Calculated properties

When the reaction [VO₂Cl(OH)]⁻ + Cl⁻ + H⁺ ⇌ [VO₂Cl₂]⁻ + H₂O in aqueous solution is calculated with LC-ωPBE-D3(BJ)/SMD//B3LYP-D4 with no outer waters and a literature proton hydration energy (remark: not checked against measurements, and ωB97M-V/SMD's mean absolute error on binding constants is 8.1 log units), the logarithm of the equilibrium constant (log_10 K) at 25 °C is 7.8.

We ran r2SCAN-D4/SMD//B3LYP-D4 with no outer waters on the conversion of [SiO₂(OH)₂]²⁻ and C₆H₈O₇ to [Si(C₆H₅O₇)(OH)₃]²⁻ and H₂O in the aqueous phase (ligand, in any protonation state: citrate) (remark: not checked against measurements, and ωB97M-V/SMD's mean absolute error on binding constants is 8.1 log units) and found that its logarithm of the equilibrium constant (log_10 K) at 25 °C is 28.7.

When the aqueous equilibrium [MoO2(OH)2(H2O)] + H4SiO4 ⇌ [MoO2(H3SiO4)(OH)(H2O)2] (ligand, in any protonation state: silicate) is calculated with r2SCAN-D4/SMD//B3LYP-D4 with 12 explicit outer waters (remark: not checked against measurements, and ωB97M-V/SMD's mean absolute error on binding constants is 1.8 log units), the logarithm of the equilibrium constant (log_10 K) at 25 °C is 2.4.

We ran r2SCAN-D4/SMD//B3LYP-D4 with no outer waters and a literature proton hydration energy on the uptake of Cl⁻ and H⁺ by [PtCl₂(OH)₄]²⁻ in water to form [PtCl₃(OH)₃]²⁻ with loss of H₂O (remark: not checked against measurements, and ωB97M-V/SMD's mean absolute error on binding constants is 8.1 log units) and found that its logarithm of the equilibrium constant (log_10 K) at 25 °C is 14.4.

When the aqueous equilibrium [WO3(OH)]⁻ + C2H2O4 ⇌ [WO2(C2O4)(OH)(H2O)]⁻ (ligand, in any protonation state: oxalate) is calculated with DLPNO-CCSD(T)/CBS//B3LYP-D4 plus ωB97M-V/SMD solvation with no outer waters (remark: not checked against measurements, and ωB97M-V/SMD's mean absolute error on binding constants is 8.1 log units), the logarithm of the equilibrium constant (log_10 K) at 25 °C is 9.5.

We ran ωB97M-V/SMD//B3LYP-D4 with 12 explicit outer waters on the addition of neutral C₂H₄O₂ to [Hf(OH)₄(H₂O)₂] yielding [Hf(C₂H₃O₂)(OH)₃(H₂O)₃] in aqueous medium (ligand, in any protonation state: acetate) (remark: not checked against measurements, and ωB97M-V/SMD's mean absolute error on binding constants is 1.8 log units) and found that its logarithm of the equilibrium constant (log_10 K) at 25 °C is 4.9 and its standard molar Gibbs energy of reaction at 25 °C is -27.7 kJ mol⁻¹.

We ran PBE0-D3(BJ)/SMD//B3LYP-D4 with 12 explicit outer waters on the aqueous equilibrium [TaOCl(OH)3(H2O)]⁻ + Cl⁻ + H⁺ ⇌ [TaCl2(OH)4]⁻ + H2O (remark: not checked against measurements, and ωB97M-V/SMD's mean absolute error on binding constants is 1.8 log units) and found that its logarithm of the equilibrium constant (log_10 K) at 25 °C is -2.5.

We ran ωB97M-V/SMD//B3LYP-D4 with no outer waters on the aqueous conversion of [Hf(OH)₄(H₂O)₂] and C₃H₇NO₂ into [Hf(C₃H₆NO₂)(OH)₃(H₂O)] with elimination of 2 H₂O (ligand, in any protonation state: L-alaninate) (remark: not checked against measurements, and ωB97M-V/SMD's mean absolute error on binding constants is 8.1 log units) and found that its logarithm of the equilibrium constant (log_10 K) at 25 °C is 7.0 and its standard molar Gibbs energy of reaction at 25 °C is -39.7 kJ mol⁻¹.

We ran r2SCAN-D4/SMD//B3LYP-D4 with 12 explicit outer waters on the aqueous equilibrium [SiO2F(OH)]²⁻ + HF ⇌ [SiO2F2]²⁻ + H2O (remark: not checked against measurements, and ωB97M-V/SMD's mean absolute error on binding constants is 1.8 log units) and found that its logarithm of the equilibrium constant (log_10 K) at 25 °C is 4.3.

We ran DLPNO-CCSD(T)/CBS//B3LYP-D4 plus ωB97M-V/SMD solvation with no outer waters on the aqueous equilibrium [Si(OH)4] + HF ⇌ [SiF(OH)3] + H2O (remark: not checked against measurements, and ωB97M-V/SMD's mean absolute error on binding constants is 8.1 log units) and found that its logarithm of the equilibrium constant (log_10 K) at 25 °C is 6.7.

We ran r2SCAN-D4/SMD//B3LYP-D4 with 12 explicit outer waters on the aqueous conversion of [NbO(OH)₃(H₂O)₂] and C₂H₅NO₂ into [NbO(C₂H₄NO₂)(OH)₂(H₂O)] with elimination of 2 H₂O (ligand, in any protonation state: glycinate) (remark: not checked against measurements, and ωB97M-V/SMD's mean absolute error on binding constants is 1.8 log units) and found that its logarithm of the equilibrium constant (log_10 K) at 25 °C is -0.4.

We ran r2SCAN-D4/SMD//B3LYP-D4 with 12 explicit outer waters on the conversion of [Sn(OH)₆]²⁻ and H₃PO₄ to [Sn(HPO₄)(OH)₄(H₂O)]²⁻ and H₂O in the aqueous phase (ligand, in any protonation state: phosphate) (remark: not checked against measurements, and ωB97M-V/SMD's mean absolute error on binding constants is 1.8 log units) and found that its logarithm of the equilibrium constant (log_10 K) at 25 °C is 8.6.

We ran ωB97M-V/SMD//B3LYP-D4 with no outer waters and a literature proton hydration energy on Zr(OH)₄(H₂O)₂(aq) + H⁺ + C₂F₃O₂⁻ = Zr(C₂F₃O₂)(OH)₃(H₂O)₂(aq) + H₂O (ligand, in any protonation state: trifluoroacetate) (remark: not checked against measurements, and ωB97M-V/SMD's mean absolute error on binding constants is 8.1 log units) and found that its logarithm of the equilibrium constant (log_10 K) at 25 °C is 5.7 and its standard molar Gibbs energy of reaction at 25 °C is -32.7 kJ mol⁻¹.

We ran r2SCAN-D4/SMD//B3LYP-D4 with no outer waters on the complexation of aqueous [Zr(OH)₄(H₂O)₂] by C₂H₂O₄ to form [Zr(C₂O₄)(OH)₂(H₂O)₃] with loss of H₂O (ligand, in any protonation state: oxalate) (remark: not checked against measurements, and ωB97M-V/SMD's mean absolute error on binding constants is 8.1 log units) and found that its logarithm of the equilibrium constant (log_10 K) at 25 °C is 14.9.

We ran ωB97M-V/C-PCM//B3LYP-D4 with no outer waters on the complexation of aqueous [MoOF₄(H₂O)] by HF to form [MoOF₄(HF)] with loss of H₂O (remark: not checked against measurements, and ωB97M-V/SMD's mean absolute error on binding constants is 8.1 log units) and found that its logarithm of the equilibrium constant (log_10 K) at 25 °C is -7.5.

We ran PBE0-D3(BJ)/SMD//B3LYP-D4 with no outer waters on the complexation of aqueous [NbOF₃(H₂O)₂] by HF to form [NbF₄(OH)(H₂O)] with loss of H₂O (remark: not checked against measurements, and ωB97M-V/SMD's mean absolute error on binding constants is 8.1 log units) and found that its logarithm of the equilibrium constant (log_10 K) at 25 °C is 2.1.

When the aqueous equilibrium [GeCl3(OH)] + Cl⁻ + H⁺ ⇌ [GeCl4(H2O)] is calculated with PBE0-D3(BJ)/SMD//B3LYP-D4 with 12 explicit outer waters (remark: not checked against measurements, and ωB97M-V/SMD's mean absolute error on binding constants is 1.8 log units; a structure keeps a stray imaginary mode; a species often fell apart among outer waters), the logarithm of the equilibrium constant (log_10 K) at 25 °C is -6.8.

When the aqueous conversion of [Ti(OH)₄(H₂O)₂] and C₂H₅NO₂ into [Ti(C₂H₄NO₂)(OH)₃(H₂O)] with elimination of 2 H₂O (ligand, in any protonation state: glycinate) is calculated with ωB97M-V/C-PCM//B3LYP-D4 with no outer waters (remark: not checked against measurements, and ωB97M-V/SMD's mean absolute error on binding constants is 8.1 log units), the logarithm of the equilibrium constant (log_10 K) at 25 °C is 11.4.

When the aqueous equilibrium [MoO3(OH)]⁻ + H3PO4 + H2O ⇌ [MoO2(HPO4)(OH)(H2O)2]⁻ (ligand, in any protonation state: phosphate) is calculated with ωB97M-V/SMD//B3LYP-D4 with 12 explicit outer waters plus a DLPNO-CCSD(T) correction found without them (remark: not checked against measurements, and ωB97M-V/SMD's mean absolute error on binding constants is 1.8 log units), the logarithm of the equilibrium constant (log_10 K) at 25 °C is 1.4.

When the aqueous equilibrium [WO3(OH)]⁻ + C6H6O2 ⇌ [WO2(C6H4O2)(OH)(H2O)]⁻ (ligand, in any protonation state: catecholate) is calculated with r2SCAN-D4/SMD//B3LYP-D4 with 12 explicit outer waters (remark: not checked against measurements, and ωB97M-V/SMD's mean absolute error on binding constants is 1.8 log units), the logarithm of the equilibrium constant (log_10 K) at 25 °C is 7.6.

We ran ωB97M-V/SMD//B3LYP-D4 with no outer waters on the aqueous equilibrium [MoO3(OH)]⁻ + C4H6O6 ⇌ [MoO2(C4H4O6)(OH)(H2O)]⁻ (ligand, in any protonation state: L-tartrate) (remark: not checked against measurements, and ωB97M-V/SMD's mean absolute error on binding constants is 8.1 log units) and found that its logarithm of the equilibrium constant (log_10 K) at 25 °C is 2.8 and its standard molar Gibbs energy of reaction at 25 °C is -16.2 kJ mol⁻¹.

When the aqueous equilibrium [NbO(O2)(OH)2(H2O)2]⁻ + H2O2 ⇌ [NbO(O2)2(H2O)2]⁻ + 2 H2O (ligand, in any protonation state: peroxide) is calculated with r2SCAN-D4/SMD//B3LYP-D4 with no outer waters (remark: not checked against measurements, and ωB97M-V/SMD's mean absolute error on binding constants is 8.1 log units), the logarithm of the equilibrium constant (log_10 K) at 25 °C is 5.8.

We ran r2SCAN-D4/SMD//B3LYP-D4 with 12 explicit outer waters on the reaction [WO₃(O₂)]²⁻ + H₂O₂ ⇌ [WO(O₂)₂(OH)₂]²⁻ in aqueous solution (ligand, in any protonation state: peroxide) (remark: not checked against measurements, and ωB97M-V/SMD's mean absolute error on binding constants is 1.8 log units) and found that its logarithm of the equilibrium constant (log_10 K) at 25 °C is 4.3.

We ran r2SCAN-D4/SMD//B3LYP-D4 with no outer waters on the reaction [MoO₂F₄]²⁻ + HF ⇌ [MoOF₅(OH)]²⁻ in aqueous solution (remark: not checked against measurements, and ωB97M-V/SMD's mean absolute error on binding constants is 8.1 log units) and found that its logarithm of the equilibrium constant (log_10 K) at 25 °C is -9.3.